bare NiSi(010), in the setting Pnma, whose b is the shortest axis, surface Ni atom (bonded to 4 Si, and to As of the adsorbate; 0.2 Å above the adsorbate-free surface's top heavy atom) beside intact adsorbed AsH3, coverage 0.89 per nm² by RPBE ΔSCF on r²SCAN+rVV10 geometries (remark: its lab check passed, but had no case like this; the thin slab distorts; the surface is metastable, as it has a lower form; at best metastable, as a reacted form is lower) => Ni 2p3/2 BE shift from the substrate signal -0.53 eV
zircon (ZrSiO4), vacant zirconium site (Va_Zr), lowest-energy configuration for each charge state by HSE06 (remark: a doubtful state; an unsure charge correction; not checked against measurements) => relaxation volume (charge state -4, electron reservoir at the VBM) 14.3 Å³, defect relaxation volume in charge state -4 at EF = E_CBM -3.3 Å³
F⁻-induced Si–O scission of SiF3-OSi(NH2)3 (SiON cluster model) in water, 3 added explicit waters, c(etchant) = 1 mol/L, along the associative path by r²SCAN-D4/SMD//B3LYP-D4 (remark: this method missed its lab check) => Gibbs free energy of the reactant complex relative to the separated reactants at 25 °C 30.2 kJ/mol, Gibbs free energy of the first intermediate (adduct) relative to the separated reactants at 25 °C -27.4 kJ/mol, ΔG(separated reactants → transition state 2) for forming the Si–O bond at 25 °C -2.5 kJ/mol, G_rel of intermediate 2 (adduct, 25 °C, reference: reactants at infinite separation) -21.2 kJ/mol, free energy of the H-transfer transition state TS3 relative to the isolated reactants at 25 °C -23.4 kJ/mol, Gibbs free energy of the third intermediate (adduct) relative to the separated reactants at 25 °C -35.1 kJ/mol
homoepitaxial W adatom at a close-packed step on W(110) by r²SCAN+rVV10 (remark: the slab's magnetism may be an artefact) => energy at the lower step edge relative to the terrace -0.594 eV